Simulation summary

Within r²SCAN+rVV10, C6H16CdN2O11 (C2/c) is found to have an electron effective mass mn* (density of states) of 7.7 m_e, an effective DOS Nc (T = 300 K) of 5.3e+20 cm^-3, an energy of the next conduction band above the lowest one of 0.00 eV, a mh* of 26 m_e, a DOS effective mass m*_DOS (holes) of 21 m_e and a valence-band effective DOS at 300 K of 2.4e+21 cm^-3. CsLiCeCl6 (P-31c) was studied in r²SCAN+rVV10, where its electron effective mass mn* (density of states) equals 39 m_e, its effective DOS Nc (T = 300 K) equals 6.1e+21 cm^-3, its energy of the next conduction band above the lowest one equals 0.00 eV, its mh* equals 16 m_e, its DOS effective mass m*_DOS (holes) equals 13 m_e and its valence-band effective DOS at 300 K equals 1.2e+21 cm^-3. TlSnS3 (P-1) was studied in r²SCAN+rVV10, where its electron effective mass mn* (density of states) equals 0.96 m_e, its effective DOS Nc (T = 300 K) equals 2.4e+19 cm^-3, its energy of the next conduction band above the lowest one equals 0.80 eV, its mh* equals 1.4 m_e, its DOS effective mass m*_DOS (holes) equals 2.6 m_e and its valence-band effective DOS at 300 K equals 1.1e+20 cm^-3. TlHgSbS3 (P21/m) was studied in r²SCAN+rVV10, where its electron effective mass mn* (density of states) equals 0.80 m_e, its effective DOS Nc (T = 300 K) equals 1.8e+19 cm^-3, its energy of the next conduction band above the lowest one equals 0.41 eV, its mh* equals 0.68 m_e, its DOS effective mass m*_DOS (holes) equals 0.71 m_e and its valence-band effective DOS at 300 K equals 1.5e+19 cm^-3. Within r²SCAN, Sr2YPaN4 (P2/m) is found to have an electron effective mass mn* (density of states) of 0.58 m_e, an effective DOS Nc (T = 300 K) of 1.1e+19 cm^-3, an energy of the next conduction band above the lowest one of 0.16 eV, a mh* of 0.90 m_e, a DOS effective mass m*_DOS (holes) of 0.99 m_e and a valence-band effective DOS at 300 K of 2.5e+19 cm^-3. Within r²SCAN, NaAcTe2O8 (I-4) is found to have an electron effective mass mn* (density of states) of 0.47 m_e, an effective DOS Nc (T = 300 K) of 8.2e+18 cm^-3, an energy of the next conduction band above the lowest one of 1.78 eV, a mh* of 14 m_e, a DOS effective mass m*_DOS (holes) of 28 m_e and a valence-band effective DOS at 300 K of 3.6e+21 cm^-3. BaAgTeCl (P4/nmm) was studied in r²SCAN+rVV10, where its electron effective mass mn* (density of states) equals 0.40 m_e, its effective DOS Nc (T = 300 K) equals 6.2e+18 cm^-3, its energy of the next conduction band above the lowest one equals 0.58 eV, its mh* equals 0.84 m_e, its DOS effective mass m*_DOS (holes) equals 1.8 m_e and its valence-band effective DOS at 300 K equals 6e+19 cm^-3. Within r²SCAN, SrZn2As2 (Pnma) is found to have an electron effective mass mn* (density of states) of 0.47 m_e, an effective DOS Nc (T = 300 K) of 8e+18 cm^-3, an energy of the next conduction band above the lowest one of 0.25 eV, a mh* of 0.68 m_e, a DOS effective mass m*_DOS (holes) of 1.1 m_e and a valence-band effective DOS at 300 K of 2.9e+19 cm^-3. Tl3U2NpTe6 (C2/m) was studied in r²SCAN+rVV10, where its electron effective mass mn* (density of states) equals 1.9 m_e, its effective DOS Nc (T = 300 K) equals 6.6e+19 cm^-3, its energy difference from the first conduction band to the next with the same spin equals 0.11 eV, its mh* equals 0.71 m_e, its DOS effective mass m*_DOS (holes) equals 2.5 m_e and its valence-band effective DOS at 300 K equals 9.8e+19 cm^-3. RbInUBr6 (P-31c) was studied in r²SCAN+U, where its electron effective mass mn* (density of states) equals 14 m_e, its effective DOS Nc (T = 300 K) equals 1.3e+21 cm^-3, its energy difference from the first conduction band to the next with the same spin equals 0.00 eV, its ΔE from CBM to opposite-spin CBM equals 0.99 eV, its mh* equals 4.6 m_e and its DOS effective mass m*_DOS (holes) equals 3.3 m_e. Within r²SCAN+U, V4OF11 (P1) is found to have an electron effective mass mn* (density of states) of 9.8 m_e, an effective DOS Nc (T = 300 K) of 7.7e+20 cm^-3, an energy difference from the first conduction band to the next with the same spin of 0.04 eV, a ΔE from CBM to opposite-spin CBM of 1.14 eV, a mh* of 9.0 m_e and a DOS effective mass m*_DOS (holes) of 4.6 m_e. Within r²SCAN, RbNaPuF6 (P-31c) is found to have an electron effective mass mn* (density of states) of 25 m_e, an effective DOS Nc (T = 300 K) of 3.1e+21 cm^-3, an energy difference from the first conduction band to the next with the same spin of 0.00 eV, a ΔE from CBM to opposite-spin CBM of 0.95 eV, a DOS effective mass m*_DOS (holes) of 23 m_e and a valence-band effective DOS at 300 K of 2.8e+21 cm^-3. Sr3CoRu2O9 (P-3m1) was studied in r²SCAN+U, where its electron effective mass mn* (density of states) equals 4.0 m_e, its effective DOS Nc (T = 300 K) equals 2e+20 cm^-3, its energy difference from the first conduction band to the next with the same spin equals 0.22 eV, its mh* equals 3.4 m_e, its DOS effective mass m*_DOS (holes) equals 5.9 m_e and its valence-band effective DOS at 300 K equals 3.6e+20 cm^-3. Within r²SCAN+rVV10, CuAuAl2Te4 (I-4) is found to have an electron effective mass mn* (density of states) of 0.12 m_e, an effective DOS Nc (T = 300 K) of 1e+18 cm^-3, an energy of the next conduction band above the lowest one of 0.57 eV, a mh* of 0.58 m_e, a DOS effective mass m*_DOS (holes) of 0.85 m_e and a valence-band effective DOS at 300 K of 2e+19 cm^-3. LiCu(SO4)(OH) (P21/m) was studied in r²SCAN, where its electron effective mass mn* (density of states) equals 17 m_e, its effective DOS Nc (T = 300 K) equals 1.8e+21 cm^-3, its energy difference from the first conduction band to the next with the same spin equals 0.00 eV, its ΔE from CBM to opposite-spin CBM equals 3.32 eV, its mh* equals 5.7 m_e and its DOS effective mass m*_DOS (holes) equals 8.8 m_e. Li6FeO4 (P42/nmc) was studied in r²SCAN+U, where its electron effective mass mn* (density of states) equals 0.39 m_e, its effective DOS Nc (T = 300 K) equals 6.2e+18 cm^-3, its energy difference from the first conduction band to the next with the same spin equals 1.30 eV, its ΔE from CBM to opposite-spin CBM equals 0.34 eV, its mh* equals 9.8 m_e and its DOS effective mass m*_DOS (holes) equals 6.3 m_e. K3Al2P3 (P21/m) was studied in r²SCAN+rVV10, where its electron effective mass mn* (density of states) equals 1.9 m_e, its effective DOS Nc (T = 300 K) equals 6.4e+19 cm^-3, its energy of the next conduction band above the lowest one equals 0.14 eV, its mh* equals 1.5 m_e, its DOS effective mass m*_DOS (holes) equals 1.7 m_e and its valence-band effective DOS at 300 K equals 5.8e+19 cm^-3. Ag2O (Cmcm) was studied in r²SCAN, where its electron effective mass mn* (density of states) equals 1.7 m_e, its effective DOS Nc (T = 300 K) equals 5.7e+19 cm^-3, its energy of the next conduction band above the lowest one equals 0.81 eV, its mh* equals 1.0 m_e, its DOS effective mass m*_DOS (holes) equals 2.2 m_e and its valence-band effective DOS at 300 K equals 8.1e+19 cm^-3. Within r²SCAN+rVV10, BaHgGeSe4 (Ama2) is found to have an electron effective mass mn* (density of states) of 0.47 m_e, an effective DOS Nc (T = 300 K) of 8e+18 cm^-3, an energy of the next conduction band above the lowest one of 0.79 eV, a mh* of 0.80 m_e, a DOS effective mass m*_DOS (holes) of 1.0 m_e and a valence-band effective DOS at 300 K of 2.6e+19 cm^-3. NiAl2O4 (Cm) was studied in r²SCAN+U, where its electron effective mass mn* (density of states) equals 5.9 m_e, its effective DOS Nc (T = 300 K) equals 3.6e+20 cm^-3, its energy difference from the first conduction band to the next with the same spin equals 0.06 eV, its mh* equals 27 m_e, its DOS effective mass m*_DOS (holes) equals 8.6 m_e and its valence-band effective DOS at 300 K equals 6.4e+20 cm^-3. RbLiTeCl6 (P312) was studied in r²SCAN+rVV10, where its electron effective mass mn* (density of states) equals 3.1 m_e, its effective DOS Nc (T = 300 K) equals 1.4e+20 cm^-3, its energy of the next conduction band above the lowest one equals 0.22 eV, its mh* equals 27 m_e, its DOS effective mass m*_DOS (holes) equals 28 m_e and its valence-band effective DOS at 300 K equals 3.7e+21 cm^-3. Within r²SCAN+U, Mn2(SO4)3 (P21/c) is found to have an electron effective mass mn* (density of states) of 7.1 m_e, an effective DOS Nc (T = 300 K) of 4.8e+20 cm^-3, an energy difference from the first conduction band to the next with the same spin of 0.00 eV, a ΔE from CBM to opposite-spin CBM of 2.30 eV, a mh* of 4.4 m_e and a DOS effective mass m*_DOS (holes) of 2.6 m_e. Within r²SCAN, HoScS3 (Pnma) is found to have an electron effective mass mn* (density of states) of 2.1 m_e, an effective DOS Nc (T = 300 K) of 7.6e+19 cm^-3, an energy of the next conduction band above the lowest one of 0.00 eV, a mh* of 0.64 m_e, a DOS effective mass m*_DOS (holes) of 0.87 m_e and a valence-band effective DOS at 300 K of 2e+19 cm^-3. Within r²SCAN+rVV10, Rb3ScBi2 (Ibam) is found to have an electron effective mass mn* (density of states) of 0.32 m_e, an effective DOS Nc (T = 300 K) of 4.6e+18 cm^-3, an energy of the next conduction band above the lowest one of 0.43 eV, a mh* of 0.84 m_e, a DOS effective mass m*_DOS (holes) of 1.6 m_e and a valence-band effective DOS at 300 K of 5e+19 cm^-3. Within r²SCAN, Pb3Yb4O12 (P-1) is found to have an electron effective mass mn* (density of states) of 18 m_e, an effective DOS Nc (T = 300 K) of 2e+21 cm^-3, an energy difference from the first conduction band to the next with the same spin of 0.00 eV, a mh* of 9.8 m_e, a DOS effective mass m*_DOS (holes) of 8.8 m_e and a valence-band effective DOS at 300 K of 6.6e+20 cm^-3. Within r²SCAN+U, Mn3ClF5 (Cmmm) is found to have an electron effective mass mn* (density of states) of 0.32 m_e, an effective DOS Nc (T = 300 K) of 4.6e+18 cm^-3, an energy difference from the first conduction band to the next with the same spin of 0.95 eV, a ΔE from CBM to opposite-spin CBM of 0.09 eV, a mh* of 2.1 m_e and a DOS effective mass m*_DOS (holes) of 4.5 m_e. CsNpF6 (R-3) was studied in r²SCAN, where its electron effective mass mn* (density of states) equals 36 m_e, its effective DOS Nc (T = 300 K) equals 5.5e+21 cm^-3, its energy difference from the first conduction band to the next with the same spin equals 0.00 eV, its ΔE from CBM to opposite-spin CBM equals 0.47 eV, its DOS effective mass m*_DOS (holes) equals 27 m_e and its valence-band effective DOS at 300 K equals 3.5e+21 cm^-3. C9H19B10N (P-1) was studied in r²SCAN+rVV10, where its electron effective mass mn* (density of states) equals 8.2 m_e, its effective DOS Nc (T = 300 K) equals 5.9e+20 cm^-3, its energy of the next conduction band above the lowest one equals 0.00 eV, its mh* equals 11 m_e, its DOS effective mass m*_DOS (holes) equals 6.8 m_e and its valence-band effective DOS at 300 K equals 4.4e+20 cm^-3. Mg6ZnFeO8 (Cmmm) was studied in r²SCAN+U, where its electron effective mass mn* (density of states) equals 0.35 m_e, its effective DOS Nc (T = 300 K) equals 5.2e+18 cm^-3, its energy difference from the first conduction band to the next with the same spin equals 0.52 eV, its mh* equals 36 m_e, its DOS effective mass m*_DOS (holes) equals 16 m_e and its valence-band effective DOS at 300 K equals 1.6e+21 cm^-3. Within r²SCAN+rVV10, K2MgCl4 (I4/mmm) is found to have an electron effective mass mn* (density of states) of 0.42 m_e, an effective DOS Nc (T = 300 K) of 6.9e+18 cm^-3, an energy of the next conduction band above the lowest one of 0.89 eV, a mh* of 3.0 m_e, a DOS effective mass m*_DOS (holes) of 4.7 m_e and a valence-band effective DOS at 300 K of 2.6e+20 cm^-3. C3H5N5O3Zn (Cc) was studied in r²SCAN+rVV10, where its electron effective mass mn* (density of states) equals 2.3 m_e, its effective DOS Nc (T = 300 K) equals 8.8e+19 cm^-3, its energy of the next conduction band above the lowest one equals 0.06 eV, its mh* equals 11 m_e, its DOS effective mass m*_DOS (holes) equals 20 m_e and its valence-band effective DOS at 300 K equals 2.2e+21 cm^-3. RbLuMnSe3 (Cmcm) was studied in r²SCAN+rVV10, where its electron effective mass mn* (density of states) equals 6.2 m_e, its effective DOS Nc (T = 300 K) equals 3.9e+20 cm^-3, its energy difference from the first conduction band to the next with the same spin equals 0.01 eV, its mh* equals 2.5 m_e, its DOS effective mass m*_DOS (holes) equals 5.0 m_e and its valence-band effective DOS at 300 K equals 2.8e+20 cm^-3.